DFT results

Within optB88-vdW on rev-vdW-DF2 geometries, an ordered monolayer of the carboxylic acid C12H25NO2 (R-COOH → RCOO* + H*, R = 11-aminoundecyl, H* on a surface anion) on rutile TiO2, clean (110) surface (5.23 molecules/nm², 2 per cell) (remark: not checked against measurements; sensitive to the slab's thickness; not every molecule is bonded to the surface; protons moved, so the layer isn't quite the equation's product) is found to have a SAM formation energy per molecule vs the unfunctionalized surface and gas-phase precursor (negative if exothermic) of -2.83 eV. Within optB88-vdW on rev-vdW-DF2 geometries, an ordered monolayer of the carboxylic acid C12H22O2 (R-COOH → RCOO* + H*, R = undec-10-enyl, H* on a surface anion) on rutile SnO2, clean (110) surface (4.66 molecules/nm², 2 per cell) (remark: not checked against measurements; sensitive to the slab's thickness; not every molecule is bonded to the surface; protons moved, so the layer isn't quite the equation's product) is found to have a SAM formation energy per molecule vs the unfunctionalized surface and gas-phase precursor (negative if exothermic) of -3.06 eV.